DFT results

AgPt₂Sn₄ in #166 | r2SCAN (remark: metallic, and in good metals electrons carry most of the heat) | bulk over shear modulus 3.18 | longitudinal sound speed 3.56 km/s | transverse sound speed 1.67 km/s | mean sound speed 1.88 km/s | Debye temperature 200 K | minimum lattice thermal conductivity 0.49 W/(m K)
BrCuSe₃ in #53 | r2SCAN | mean electron effective mass 0.83 electron masses